At the PBEsol level, N substituting for S (next to 1 Hg and 3 Mg) in MgHgS2 [R3m] (under +1.5% of biaxial strain in the (0001) plane ({111} on the underlying cubic axes), 25% N) (remark: doubtful: differences from other cells or methods may come from unequal k-meshes, smearings or other settings) shows a largest spin moment on one atom of 0.555 μB.